r2SCAN run on Mo [Im-3m], cleavage through a sheet of Cu on Mo sites in the (100) plane, 2.52 Cu per nm² or 1 per 4 primitive cells of the plane, neutral cell, cut between atomic planes 1.58 Å apart, with Cu in the crystal before cleaving (remark: r2SCAN probably overstates the clean faces' magnetism) finished: Bader charge of Cu = -0.39 e, shortest Cu-Mo distance = 2.743 Å, expansion normal to the sheet = -0.05 Å
PBEsol at r²SCAN's lattice run on gallium antimonide, substitutional O impurity at the Sb site (O_Sb), charge +1, C3v symmetry, local vibrational mode: the 2nd highest of 3 finished: harmonic wavenumber (64-site cell, one k-point) = 252 cm-1
RPBE on r²SCAN geometries run on palladium silicide [P-62m], substitutional Mn impurity at the Si site (Mn_Si), lowest-energy inequivalent site (remark: not checked against measurements) finished: solution energy (against bulk Mn and bulk Si) = 1.19 eV
HISS run on F on O's site in amorphous In-Ga oxide (In:Ga = 1:1), at an O site originally bonded to Ga at 1.90 Å, Ga at 1.92 Å, In at 2.24 Å, Fermi level at the conduction band minimum, against ½F2 and ½O2 (remark: a learned potential made the glass; not checked against measurements; one site in one model; may include the glass's own relaxation) finished: formation energy (charge +1) = -0.61 eV
LAK on r²SCAN geometries run on amorphous indium-gallium oxide (1:2 In:Ga), O atom (bonded to 3 In and 1 Ga; 2.48 Å from the defect) at an O vacancy holding two H (charge 0; as two H on metals; the missing O was bonded to 2 Ga; nearest metals Ga at 1.7 Å, Ga at 1.9 Å, Ga at 2.6 Å, In at 3.4 Å and In at 3.5 Å) (remark: such values missed their lab check; a learned potential made the glass; includes a lasting rearrangement of the glass) finished: quadrupole coupling C_Q of ¹⁷O = 3.56 MHz
r²SCAN on HSE06 geometries run on wurtzite GaN [P63mc], As on N's site next to Fe on Ga's site, charge +1, spin 2, about C3v symmetry, nucleus: Ga with 4 N at 1.92 to 1.98 Å, 2.85 Å from the atom with the most spin, mean of 3 alike (remark: may be spin-contaminated; the sign means little, as η is near 1) finished: quadrupole coupling eQVzz/h of ⁶⁹Ga = 14.3 MHz
r2SCAN run on ferroelectric lithium tantalate, substitutional Pb impurity at the Li site (Pb_Li) finished: Bader charge of the Pb atom (defect charge +3) = 2.18 e, Bader charge of the Pb atom (defect charge +1) = 1.41 e
r²SCAN+rVV10 run on P42/nmc tetragonal Hf0.5Zr0.5O2, Lu on 6.25% of cation sites, compensating O vacancies on 1.56% of O sites, film constrained in plane to the (111) net of the polar phase, biaxially strained by +2%, own lowest-energy orientation, alloy modeled by one Hf15Zr15Lu2O63 SQS (remark: this method missed its lab check; the tetragonal cell is distorted, and is tetragonal only on average) finished: energy relative to the polar Pca21 film = 10.3 meV per formula unit
r²SCAN+rVV10 run on vacuum-separated HfO2 (-111) slab containing 6 cation layers and constructed from the monoclinic structure (space group P21/c), (2×1) slab cell, clean, 2 La-for-Hf substitution and 1 V_O per 87 Å² surface unit cell, dopants at the slab centre (remark: not checked against measurements) finished: mean change on doping in the bond vectors of cation layer 1 (counted from the surface, mean of both faces) = 0.01 Å, mean change on doping in the bond vectors of cation layer 2 (counted from the surface, mean of both faces) = 0.06 Å, mean change on doping in the bond vectors of cation layer 3 (counted from the surface, mean of both faces) = 0.21 Å
RPBE on rescaled r²SCAN geometries run on iridium [Fm-3m], (111) cleavage with Hf replacing Ir atoms at the fracture plane, 3.91 Hf atoms/nm² (1 per 4 primitive surface cells), charge-neutral supercell, cleaved between atomic layers 2.22 Å apart (remark: not checked against measurements) finished: relaxed work of separation (both faces together) = 4.12 J/m²
HSE06 on r²SCAN geometries run on zirconia [P21/c], monoclinic baddeleyite phase, a < b < c, β = 99°, sheared on the (011) plane in the [100] direction, other stresses relaxed to zero (remark: on a coarse k-mesh that may miss the band edges) finished: band gap (at r2SCAN's highest stress) = 5.25 eV
HSE06 run on F on O's site in amorphous In-Ga-Zn oxide (In:Ga:Zn = 1:3:2), Fermi level at the conduction band minimum, against ½F2 and ½O2 (remark: a learned potential made the glass; not checked against measurements) finished: standard deviation over sites of the formation energy (charge +1) = 0.37 eV
optB88-vdW//rev-vdW-DF2 run on reaction N2H4* → 2 NH2* on Ru(10-15) precovered with 0.6 cymene per nm², 1.69 nm² cell, cymene: p-cymene (remark: not checked against measurements; the search may have missed a lower arrangement of the layer) finished: reaction energy (each species adsorbed separately) = -2.50 eV
r²SCAN+rVV10 run on initially bare tetragonal SrTiO3(001), TiO2-ended, after replacing 0.8 O per nm² by S, 1.21 nm² slab cell (remark: a rebuilt layer, which a real surface needn't reach) finished: mean S-Ti bond length (added S bonded to 2 Ti) = 2.376 Å
r²SCAN+rVV10 run on tetragonal (P42/nmc) ZrO2 with Sn on 6.25% of the cation sites, clamped to the polar phase's (111) plane at -2% biaxial strain, in its own lowest orientation, one quasi-random Zr30Sn2O64 cell (remark: not checked against measurements) finished: mean optical permittivity = 5.03
HSE06 run on interstitial O in a-InGaZnO4 at a reduced density of 5.24 g/cm³ (remark: a learned potential made the glass; not checked against measurements; it may sooner change its charge at some sites; a lower hop is often missed; the sites that gave a value needn't be typical) finished: standard deviation over sites of the lowest single-hop barrier (charge -2, the spare oxide ion moves on) = 0.41 eV